Computed values

r2SCAN+U predicts that CrCeF5 (space group No. 15) has an electron DOS effective mass of 12 mₑ, an effective conduction band density of states (300 K) of 1.1e+21 per cm³, a gap to the next-higher conduction band in the same spin channel of 0.00 eV, an exchange splitting between the conduction band minima of the two spin channels of 0.89 eV, a hole effective mass of 16 mₑ and a m_dh* of 12 mₑ.

r2SCAN+rVV10 gives Hf3Ba2Se8 (space group No. 12) an electron DOS effective mass of 1.8 mₑ, an effective conduction band density of states (300 K) of 6e+19 per cm³, an energy offset of the second conduction band from the first of 0.06 eV, a hole effective mass of 1.1 mₑ, a m_dh* of 3.0 mₑ and a hole effective density of states (Nv) at room temperature of 1.3e+20 per cm³.

r2SCAN+U gives Mo2NiK2O8 (space group No. 64) an electron DOS effective mass of 9.0 mₑ, an effective conduction band density of states (300 K) of 6.7e+20 per cm³, a gap to the next-higher conduction band in the same spin channel of 0.00 eV, a hole effective mass of 31 mₑ, a m_dh* of 12 mₑ and a hole effective density of states (Nv) at room temperature of 1.1e+21 per cm³.

r2SCAN predicts that PdKRb2F6 (space group No. 87) has an electron DOS effective mass of 30 mₑ, an effective conduction band density of states (300 K) of 4.1e+21 per cm³, a gap to the next-higher conduction band in the same spin channel of 0.43 eV, a m_dh* of 25 mₑ, a hole effective density of states (Nv) at room temperature of 3.2e+21 per cm³ and an energy separation to the next valence band of the same spin of 1.11 eV.

r2SCAN predicts that LaCuO3 (space group P4/mbm) has an electron DOS effective mass of 2.2 mₑ, an effective conduction band density of states (300 K) of 8.2e+19 per cm³, a gap to the next-higher conduction band in the same spin channel of 0.00 eV, a hole effective mass of 0.57 mₑ, a m_dh* of 3.3 mₑ and a hole effective density of states (Nv) at room temperature of 1.5e+20 per cm³.

r2SCAN gives CsRb2Tl3F6 (space group C2/m) an electron DOS effective mass of 0.50 mₑ, an effective conduction band density of states (300 K) of 8.9e+18 per cm³, an energy offset of the second conduction band from the first of 0.48 eV, a hole effective mass of 4.6 mₑ, a m_dh* of 5.8 mₑ and a hole effective density of states (Nv) at room temperature of 3.5e+20 per cm³.

r2SCAN predicts that ScCuCaSe3 (space group No. 63) has an electron DOS effective mass of 1.0 mₑ, an effective conduction band density of states (300 K) of 2.5e+19 per cm³, an energy offset of the second conduction band from the first of 0.11 eV, a hole effective mass of 0.77 mₑ, a m_dh* of 1.2 mₑ and a hole effective density of states (Nv) at room temperature of 3.1e+19 per cm³.

r2SCAN+rVV10 predicts that NaCa2PuBr8 (space group P2/m) has an electron DOS effective mass of 12 mₑ, an effective conduction band density of states (300 K) of 1.1e+21 per cm³, a gap to the next-higher conduction band in the same spin channel of 0.01 eV, an exchange splitting between the conduction band minima of the two spin channels of 1.67 eV, a m_dh* of 19 mₑ and a hole effective density of states (Nv) at room temperature of 2.1e+21 per cm³.